With r²SCAN, we obtain for TiRuSi (Ima2) an unscreened free-electron (Drude) plasma energy of 2.01 eV, a smallest principal Drude plasma energy ħω_p of 1.34 eV, a ħω of the lowest plasmon of 22.28 eV, a fraction of incident sunlight absorbed by an opaque specimen of 44 %, a visible light transmission (VLT) through a 10 nm film of 14 % and a hyperbolic bandwidth of 0.00 eV. With r²SCAN, we obtain for TaMoC (C2/m) a Mo–C nearest-neighbor distance of 2.12 angstrom and a Ta–C nearest-neighbor distance of 2.14 angstrom. Calculations on Ta4Nb5Rh2 (C2/m) with r²SCAN yield a density of states at the Fermi level of 0.59 per eV per atom. With r²SCAN, we obtain for Ca2PdSn (Amm2, no. 38) a Pd 4d PDOS per atom integrated over occupied states of 9.6, a mean energy of the filled palladium 4d states measured from the Fermi level of -2.99 eV, a Sn 5s PDOS per atom integrated over occupied states of 1.7, a mean energy of the filled tin 5s states measured from the Fermi level of -7.36 eV, a Sn 5p PDOS per atom integrated over occupied states of 3.8 and a mean energy of the filled tin 5p states measured from the Fermi level of -2.04 eV. With r²SCAN, we obtain for SrIrGaSn (R3m, no. 160) a reflectance (λ = 450 nm) of 47 %, a reflectance (λ = 550 nm) of 53 %, a reflectance (λ = 633 nm) of 61 % and a reflectance (λ = 650 nm) of 62 %. With r²SCAN, we obtain for ScSi2 (I41/amd) an absorptive part of the interband relative permittivity at 0.5 eV of 71, an absorptive part of the interband relative permittivity at 0.75 eV of 40, an absorptive part of the interband relative permittivity at 1 eV of 22, an absorptive part of the interband relative permittivity at 1.25 eV of 21, an absorptive part of the interband relative permittivity at 1.5 eV of 16 and an absorptive part of the interband relative permittivity at 2 eV of 20. Calculations on Ti2Mn2CoRhGe2 (P-4m2, no. 115) with r²SCAN yield a principal component of the electric field gradient at the titanium site of 0.71 ×10²¹ V/m², a titanium electric field gradient (EFG) asymmetry parameter of 0.88, an absolute value of the nuclear quadrupole coupling constant of titanium of 4.27 MHz, a frequency of the uppermost Ti NQR line of 0.839 MHz, a principal component of the electric field gradient at the cobalt site of -0.50 ×10²¹ V/m² and a cobalt electric field gradient (EFG) asymmetry parameter of 0.00. Calculations on BaSr2Ge (Cmcm, no. 63) with r²SCAN yield a volume per atom of 42.9 Å^3/atom. Calculations on Ni2IrTe6 (C2/m, no. 12) with r²SCAN+rVV10 yield a Fermi-level density of states g(E_F) in the presence of SOC of 0.35 per eV per atom. Calculations on CrZrO4 (P1, no. 1) with r²SCAN+U yield a magnetic polarization J of 0.35 T. Calculations on K2TlNpBr6 (P2_1/c, no. 14) with r²SCAN+rVV10 yield a m_h* (2° from a) of 10 m0 and a b-axis hole effective mass of 16 m0. Calculations on C16H24Mn2N2O10 (P-1, no. 2) with r²SCAN+rVV10 yield a ratio of bulk to shear moduli (K/G) of 2.01, a P-wave velocity V_P of 4.76 km s⁻¹, a shear-wave speed c_s of 2.60 km s⁻¹, a mean sound speed of 2.90 km s⁻¹, a Debye temperature of 419 K and a minimal lattice thermal conductivity (k_min) of 1.3 W/m-K. Calculations on K2Sc2Sb2O (I4/mmm, no. 139) with r²SCAN+rVV10 yield a reflectance (λ = 450 nm) of 35 %, a reflectance (λ = 550 nm) of 27 %, a reflectance (λ = 633 nm) of 29 % and a reflectance (λ = 650 nm) of 29 %. With r²SCAN+rVV10, we obtain for Y4Sb3Te (Pmmm) a volume per atom of 29.4 Å^3/atom. Calculations on Y3SnSe2 (C2/c, no. 15) with r²SCAN+rVV10 yield a calculated electronic band gap E_g with SOC included of 0.00 eV. With r²SCAN, we obtain for Ti3VIr6 (P21/m) an enthalpy of formation of -0.76 eV per atom. With r²SCAN, we obtain for Sr2LaMg2In2 (R-3m) a mean atoms-in-molecules (AIM) basin volume for Sr of 36.6 Å3, a mean atoms-in-molecules (AIM) basin volume for La of 26.8 Å3, a mean atoms-in-molecules (AIM) basin volume for Mg of 11.8 Å3 and a mean atoms-in-molecules (AIM) basin volume for In of 61.7 Å3. Calculations on Sc2VGaN (P4/mmm, no. 123) with r²SCAN yield a magnetic moment of 0.00 Bohr magnetons per atom. Calculations on MgCd3Br8 (R-3m, no. 166) with r²SCAN+rVV10 yield an electron effective mass of 0.31 m0. With r²SCAN, we obtain for CdHfGeO5 (C2/c, no. 15) an enthalpy of formation of -2.42 eV per atom. With r²SCAN, we obtain for ZrZn5 (P6/mmm, no. 191) an ω_p of 3.41 eV, a v_F,rms of 4.50 ×10⁵ m/s, an electrical resistivity times electron MFP of 22.7 ×10⁻¹⁶ Ω m², a lowest free-carrier plasma energy of 3.33 eV, a highest plasma frequency ω_p in any direction of 3.44 eV and a ρλ along the most favorable axis of 21.7 ×10⁻¹⁶ Ω m². Calculations on Ba2Pd5P (I4mm, no. 107) with r²SCAN yield a PDOS(E_F) of barium 5d orbitals per eV per atom of Ba of 0.099, a PDOS(E_F) of palladium 4d orbitals per eV per atom of Pd of 0.20 and a PDOS(E_F) of phosphorus 3p orbitals per eV per atom of P of 0.38. With r²SCAN+rVV10, we obtain for Rb4Pa3PuSe8 (R-3m) a volume per atom of 31.0 Å^3/atom. With r²SCAN+rVV10, we obtain for SrCa2Zn2Si2 (R-3m) a Zn 3d PDOS per atom integrated over occupied states of 10, a mean energy of the filled zinc 3d states measured from the Fermi level of -7.67 eV, a Si 3p PDOS per atom integrated over occupied states of 4.3 and a mean energy of the filled silicon 3p states measured from the Fermi level of -2.32 eV. Calculations on TiNi4Ir (F-43m) with r²SCAN yield a Fermi-level density of states g(E_F) in the presence of SOC of 0.60 per eV per atom and an E_coh with spin-orbit coupling of 5.20 eV per atom. Calculations on Ba3Si2B6O16 (P-1) with GW (G0W0 from r²SCAN) yield a calculated minimum direct energy gap of 8.77 eV, a QP weight at the VBM of 0.81, a Z factor at the conduction band edge of 0.87, a calculated electronic band gap E_g with SOC included of 8.68 eV and a calculated minimum direct band gap with spin-orbit coupling of 8.77 eV. With r²SCAN+rVV10, we obtain for Rb2MgSe2 (Ibam) a Rb 4p PDOS per atom integrated over occupied states of 6.0, a normalized first moment of the occupied Rb 4p projected density of states about the VBM of -10.60 eV, a Se 4p PDOS per atom integrated over occupied states of 5.4 and a normalized first moment of the occupied Se 4p projected density of states about the VBM of -1.05 eV. With r²SCAN, we obtain for ScMgRh5P2 (P4/mmm, no. 123) a density of states at the Fermi level of 0.67 per eV per atom. With r²SCAN, we obtain for Ir2SnSi (Pmmn) an Ir–Si nearest-neighbor distance of 2.40 angstrom and an Ir–Sn nearest-neighbor distance of 2.77 angstrom. Calculations on La6PtO12 (R-3) with r²SCAN yield an electron effective mass of 5.40 m0. With r²SCAN+rVV10, we obtain for Ba2YS3 (P-3m1) a visible light transmission (VLT) through a 10 nm film of 95 %, a hyperbolic bandwidth of 0.11 eV and an average interband dielectric loss factor ε″ over the 800–2500 nm band of 7.4. With r²SCAN, we obtain for BaAu4Zn2 (I4/mmm, no. 139) a dip position in the reflection spectrum of 660 nm and a reflectivity at the dip of 58 %.